Task: estimate the PBEsol result for Co4PtNi3 (space group C2/m, #12) (ε_biax = -2.25% in the (100) plane).
Answer: lattice constant a 17.07 Å, lattice constant b 2.480 Å, lattice constant c 4.207 Å, density 11.68 g/cm³, mean distance to the nearest neighbour 2.424 Å and shortest distance from Pt to its first shell of neighbours 2.442 Å